First-principles data

r2SCAN on HSE06 geometries gives the (Sc(Si)–Si(C)) defect complex in 4H-carborundum (4H polytype, charge 0, spin 1/2, on the quasi-cubic site of C and the quasi-cubic site of Si, about C3v symmetry, nucleus: Si with 3 Si at 2.17 to 2.18 Å and 1 Sc at 2.53 Å, part of the defect and with the most spin) a site spin magnetisation (Voronoi-cell integration) of 0.462 electrons.